Calculated properties

Crystal, Symmetry, Theory, Shear modulus of elasticity [GPa], Young modulus [GPa]
Cu2MgSiS4, "I-42m, no. 121", r2SCAN, 32, 86